Calculated properties

Q: What does ωB97M(2) with measured sublimation enthalpies and rev-vdW-DF2's formation energy of the solid give for the reaction Ti(N(CH3)2)4(g) + 2 SiH3N(CH3)2(g) → TiSi2(s) + 4 HN(CH3)2(g) + 2 CH3NCH2(g) + 2 H2(g) (remark: the same calculation in ωB97M-V missed its lab check)?
A: The reaction enthalpy at 298 K is 2.25 eV.

Q: What does CCSD(T) with measured sublimation enthalpies and rev-vdW-DF2's formation energy of the solid give for the net reaction MoOCl4 (gas) + 7 SiHCl3 (gas) ⟶ MoSi2 (solid) + 4 SiCl4 (gas) + SiCl3OH (gas) + 6 HCl (gas)?
A: The reaction enthalpy at 298 K is -2.05 eV.

Task: estimate the ωB97M(2) with measured sublimation enthalpies result for the reaction MoO2(acac)2(g) + 1/3 H2O(g) → Mo(s) + 19/3 CO(g) + 11/3 CH4(g) (acac: acetylacetonate) (remark: the same calculation in ωB97M-V missed its lab check).
Answer: reaction enthalpy at 298 K 3.72 eV

Task: estimate the CCSD(T) with measured sublimation enthalpies and rev-vdW-DF2's formation energy of the solid result for the reaction 9 Cu(P(CH3)3)Cp(g) + 15/2 [AlH(CH3)2]2(g) → Cu9Al4(s) + 3 Al(CH3)2Cp(g) + 8 Al(CH3)3(g) + 6 CpH(g) + 9 P(CH3)3(g) + 9/2 H2(g).
Answer: reaction enthalpy at 298 K 3.53 eV

Task: estimate the CCSD(T) with measured sublimation enthalpies result for the reaction WH2Cp2(g) + 13 O2(g) → W(s) + 10 CO2(g) + 6 H2O(g).
Answer: reaction enthalpy at 298 K -58.36 eV

Task: estimate the CCSD(T) with measured sublimation enthalpies result for the reaction RhCp(CO)2(g) + 11/12 O3(g) → Rh(s) + 3/4 CpH(g) + 5/4 CO2(g) + 2 CO(g) + 1/4 H2O(g).
Answer: reaction enthalpy at 298 K -6.74 eV

Q: What does CCSD(T) with measured sublimation enthalpies and rev-vdW-DF2's formation energy of the solid give for the reaction 2 NiCp(NO)(g) + 5 [Al(CH3)2Cl]2(g) + 25/2 H2(g) → Ni2Al3(s) + 2 AlCp(g) + 5 Al(CH3)Cl2(g) + 15 CH4(g) + 2 NH3(g) + 2 H2O(g)?
A: The reaction enthalpy at 298 K is -9.21 eV.